Computed values

AgFe(SO₄)₂ in C2/m, no. 12 was studied in r²SCAN+U, where its net magnetization equals 0.00 Bohr magnetons per atom.
Within DFT-r2SCAN, LiNi₂Si₂ in Pbcm, no. 57 is found to have a net magnetization of 0.00 Bohr magnetons per atom.
LiSrSb in Pnma, no. 62 was studied in DFT-PBE, where its net magnetization equals 0.00 Bohr magnetons per atom.
Within r²SCAN+U, Li₃Cr₂O₅ in P1̄, no. 2 is found to have a net magnetization of 0.00 Bohr magnetons per atom.
Within DFT-r2SCAN, PbMgF6 in R-3 is found to have a net magnetization of 0.00 Bohr magnetons per atom.
Within DFT-r2SCAN, V₂SiC in P6₃/mmc, no. 194 is found to have a net magnetization of 0.00 Bohr magnetons per atom.
Tl2HSBr in P21/m was studied in r²SCAN+rVV10, where its net magnetization equals 0.00 Bohr magnetons per atom.
CoOF in Cm, no. 8 was studied in r²SCAN+U+rVV10, where its net magnetization equals 0.00 Bohr magnetons per atom.
CoTiO₂(OH)₃ in Cm, no. 8 was studied in r²SCAN+rVV10, where its net magnetization equals 0.00 Bohr magnetons per atom.
K2NiF4-type Ca₂SiO₄ was studied in DFT-r2SCAN, where its net magnetization equals 0.00 Bohr magnetons per atom.
Within HSEsol, Cs2Pt3Se5 in R-3m is found to have a net magnetization of 0.00 Bohr magnetons per atom.
Within DFT-HSE06, LiMnPO4 in Pnma is found to have a net magnetization of 0.00 Bohr magnetons per atom.
Within r²SCAN+rVV10, Tl₂AgCuF₆ in Fm3̄m, no. 225 is found to have a net magnetization of 0.00 Bohr magnetons per atom.
Within DFT-r2SCAN, TiNbS4 in P2/m is found to have a net magnetization of 0.00 Bohr magnetons per atom.
Within DFT-r2SCAN, Pd₃Bi in P6₃/mmc, no. 194 is found to have a net magnetization of 0.00 Bohr magnetons per atom.
GdOF in P6̄2m, no. 189 was studied in DFT-r2SCAN (remark: the magnetic order is undecided), where its net magnetization equals 0.00 Bohr magnetons per atom.
CsNaH₂ in Cmce, no. 64 was studied in DFT-r2SCAN, where its net magnetization equals 0.00 Bohr magnetons per atom.
Within DFT-PBE, KCuZnTe₂ in Cccm, no. 66 is found to have a net magnetization of 0.00 Bohr magnetons per atom.
Ni₂O₃ in Pbcn, no. 60 was studied in DFT-PBE, where its net magnetization equals 0.00 Bohr magnetons per atom.
Sr₂ZnSb₂ in Pmma, no. 51 was studied in r²SCAN+rVV10, where its net magnetization equals 0.00 Bohr magnetons per atom.
Within DFT-r2SCAN, IrInSn in F4̄3m, no. 216 is found to have a net magnetization of 0.00 Bohr magnetons per atom.
Within r²SCAN+U, Li₂FeSnO₄ in C2/c, no. 15 is found to have a net magnetization of 0.00 Bohr magnetons per atom.
GdNiSi in P6̄m2, no. 187 was studied in DFT-PBE, where its net magnetization equals 2.40 Bohr magnetons per atom.
Within r²SCAN+rVV10, PbHg₂Br₂ in Pnma, no. 62 is found to have a net magnetization of 0.00 Bohr magnetons per atom.